Crystal & Symmetry & Method & Result \\
\hline
Ni4Au2CuAg2 & C2/m & MACE-MPA-0 (machine-learned potential) & E_f 0.14 eV per atom \\
NiCu3Al6 & P3m1 & HSE06 & DOS near EF (about ±0.4 eV) 0.193 states/eV per atom \\